Calculated properties

Within r2SCAN shifted to the HSE06 gap, VSbO4 (P2_1/c) is found to have a refractive index at long wavelengths of 2.16, an electronic permittivity of 4.65, a refractive index at 589 nm of 2.29, a birefringence at long wavelengths of 0.133, a birefringence at 589 nm of 0.219 and a Abbe number of 6.1.
RuMnCrSi (F-43m) was studied in r2SCAN + SOC, where its orbital moments (spins along a, Cr) equals 0.006 μB, its orbital moments (spins along a, Mn) equals 0.013 μB, its orbital moments (spins along a, Ru) equals -0.036 μB and its orbital moments (spins along a, Si) equals 0.003 μB.
Within r²SCAN, Al9Co4Sc11 (Cmmm) is found to have a field gradient Vzz (Co) of 8.03 ×10²¹ V/m², a field gradient's asymmetry (Co) of 0.64, a quadrupole coupling size (Co) of 81.6 MHz and a highest NQR line (Co) of 16.7 MHz.
Within r2SCAN+U, CrCaSrF7 (Pnma) is found to have a mean Bader basin volume (Sr) of 16.8 Å³, a mean Bader basin volume (Ca) of 11.7 Å³, a mean Bader basin volume (Cr) of 7.4 Å³ and a mean Bader basin volume (F) of 15.2 Å³.